At the DFT (r2SCAN) level, an O atom (bonded to 1 In, 2 Ga and 1 Zn; 2.61 Å from the defect) at an O vacancy holding one H (charge -1; as H on metal; the missing O was bonded to 3 In and 1 Zn; nearest metals Zn at 1.7 Å, In at 2.0 Å, In at 2.3 Å, In at 2.3 Å and Zn at 3.0 Å) in amorphous InGaZnO<sub>4</sub> (remark: such values missed their lab check; a learned potential made the glass; it may ionize in a larger cell; metals trap two of the electrons, and in HSE06 such forms are almost never as stable as charge +1) shows a quadrupole coupling C_Q of ¹⁷O of 1.00 MHz and a field-gradient asymmetry η of 0.84. At the DFT (r2SCAN) level, an O atom (bonded to 1 In and 3 Zn; 3.66 Å from the defect) at an O vacancy holding one H (charge +1; as H on metal; the missing O was bonded to 1 Ga and 2 Zn; nearest metals Zn at 1.9 Å, Ga at 1.9 Å, Zn at 2.3 Å, Zn at 3.5 Å and In at 3.6 Å) in a-InGaZnO (In:Ga:Zn = 1:1:4) (remark: such values missed their lab check; a learned potential made the glass; the sign means little, as η is near 1) shows a quadrupole coupling C_Q of ¹⁷O of 2.41 MHz and a field-gradient asymmetry η of 0.98. At the HSE06 on r²SCAN geometries level, an O atom (bonded to 2 In and 1 Ga; 1.83 Å from the defect) at interstitial H (charge +1; as a hydroxyl; nearest metals Zn at 2.4 Å, In at 2.7 Å, In at 2.7 Å, In at 2.7 Å and Ga at 3.4 Å) in a-InGaZnO (In:Ga:Zn = 3:1:2) (remark: such values missed their lab check; a learned potential made the glass) shows a quadrupole coupling C_Q of ¹⁷O of -4.50 MHz. At the LAK on r²SCAN geometries level, an O atom (bonded to 1 In and 2 Ga; 3.08 Å from the defect) at interstitial H (charge -1; as H on metal; nearest metals Zn at 1.7 Å, Ga at 1.9 Å, Ga at 2.5 Å, Ga at 2.8 Å and Zn at 3.1 Å) in amorphous In-Ga-Zn oxide (In:Ga:Zn = 1:2:1) (remark: such values missed their lab check; a learned potential made the glass; usually not the lowest form at this charge; includes a lasting rearrangement of the glass) shows a quadrupole coupling C_Q of ¹⁷O of 5.32 MHz. According to HSE06 on r²SCAN geometries, an O atom (bonded to 2 Ga and 1 Zn; 2.48 Å from the defect) at an O vacancy holding one H (charge -1; as H on metal; the missing O was bonded to 1 In and 2 Ga; nearest metals Zn at 1.7 Å, In at 1.8 Å, In at 2.3 Å, In at 2.4 Å and Ga at 3.5 Å) in a-InGaZnO (In:Ga:Zn = 4:1:1) (remark: such values missed their lab check; a learned potential made the glass; metals trap two of the electrons, and in HSE06 such forms are almost never as stable as charge +1) has a quadrupole coupling C_Q of ¹⁷O of 5.71 MHz. At the DFT (r2SCAN) level, an O atom (bonded to 1 In, 1 Ga and 2 Zn; 2.68 Å from the defect) at an O vacancy holding two H (charge 0; as two H on metals; the missing O was bonded to 1 In, 1 Ga and 1 Zn; nearest metals Zn at 1.9 Å, Ga at 1.9 Å, In at 2.3 Å, Zn at 3.4 Å and Zn at 3.5 Å) in a-InGaZnO (In:Ga:Zn = 5:1:6) (remark: such values missed their lab check; a learned potential made the glass) shows a quadrupole coupling C_Q of ¹⁷O of 2.83 MHz and a field-gradient asymmetry η of 0.78. At the HSE06 on r²SCAN geometries level, an O atom (neighbours Ga at 1.77 Å (which has 4 O), Ga at 1.80 Å (4 O); 2.2 Å from the defect) at an O vacancy (charge +2; the missing O was bonded to 1 In and 2 Ga; nearest metals Ga at 2.0 Å, In at 2.4 Å, Ga at 2.5 Å, Ga at 3.4 Å and Ga at 3.7 Å) in amorphous ternary oxide containing indium and gallium in a mole ratio of 1 to 5 (remark: such values missed their lab check; a learned potential made the glass; the structure isn't a minimum in HSE06; includes a lasting rearrangement of the glass) shows a quadrupole coupling C_Q of ¹⁷O of -7.27 MHz and a field-gradient asymmetry η of 0.65. According to HSE06 on r²SCAN geometries, an O atom (bonded to 1 In, 1 Ga and 1 Zn at 1.83 to 2.17 Å) in a-InGaZnO (In:Ga:Zn = 2:1:1) (defect-free, quenched sample 7) (remark: such values missed their lab check; a learned potential made the glass) has a quadrupole coupling C_Q of ¹⁷O of 5.29 MHz.